Simulation summary

| formula | symmetry | case | functional | remark | result |
|---|---|---|---|---|---|
| LiIr3 | Imm2 | r2SCAN structure, axes a < c < b | LAK + Boltzmann transport with a constant mean free path | the same calculation in r2SCAN missed its lab check | ordinary Hall effect (OHE) coefficient in a weak a-axis magnetic field at 295 K (negative for electrons) 1.71 ×10⁻¹⁰ m³/C; low-field ordinary Hall constant at 295 K for a field applied along the b direction (positive if hole-like) 0.556 ×10⁻¹⁰ m³/C; ordinary part of the weak-field Hall coefficient at 295 K for H//c (RH < 0 if electron-like) 2.04 ×10⁻¹⁰ m³/C; direction-averaged ordinary low-field Hall coefficient RH at 295 K (negative for electrons) 1.44 ×10⁻¹⁰ m³/C |
| orthorhombic Sc₂Pt | Pnma | relaxed using the r2SCAN functional, b the shortest axis and c the longest | LAK + Boltzmann transport with a constant relaxation time | the same calculation in r2SCAN missed its lab check on Hall coefficients for a constant mean free path; so anisotropic that a polycrystal's value can lie far from the mean | ordinary Hall effect (OHE) coefficient in a weak a-axis magnetic field at 295 K (negative for electrons) -5.22 ×10⁻¹⁰ m³/C; low-field ordinary Hall constant at 295 K for a field applied along the b direction (positive if hole-like) 8.41 ×10⁻¹⁰ m³/C; ordinary part of the weak-field Hall coefficient at 295 K for H//c (RH < 0 if electron-like) -0.407 ×10⁻¹⁰ m³/C; direction-averaged ordinary low-field Hall coefficient RH at 295 K (negative for electrons) 0.927 ×10⁻¹⁰ m³/C |
| CaCu5-type LaCu5 | P6/mmm | r2SCAN structure | PBEsol + Boltzmann transport with a constant mean free path | the same calculation in r2SCAN missed its lab check; a component's sign depends on the scattering that is assumed; so anisotropic that a polycrystal's value can lie far from the mean | ordinary Hall effect (OHE) coefficient in a weak a-axis magnetic field at 295 K (negative for electrons) -0.639 ×10⁻¹⁰ m³/C; ordinary part of the weak-field Hall coefficient at 295 K for H//c (RH < 0 if electron-like) -7.73 ×10⁻¹⁰ m³/C; direction-averaged ordinary low-field Hall coefficient RH at 295 K (negative for electrons) -3.00 ×10⁻¹⁰ m³/C |
| orthorhombic Hf₂Ni₃Si₄ | Cmce | r2SCAN-optimized geometry with lattice parameters a < c < b | PBEsol + Boltzmann transport with a constant relaxation time | the same calculation in r2SCAN missed its lab check on Hall coefficients for a constant mean free path; a component's sign depends on the scattering that is assumed; so anisotropic that a polycrystal's value can lie far from the mean | ordinary Hall effect (OHE) coefficient in a weak a-axis magnetic field at 295 K (negative for electrons) 13.2 ×10⁻¹⁰ m³/C; low-field ordinary Hall constant at 295 K for a field applied along the b direction (positive if hole-like) 2.46 ×10⁻¹⁰ m³/C; ordinary part of the weak-field Hall coefficient at 295 K for H//c (RH < 0 if electron-like) 1.67 ×10⁻¹⁰ m³/C; direction-averaged ordinary low-field Hall coefficient RH at 295 K (negative for electrons) 5.78 ×10⁻¹⁰ m³/C |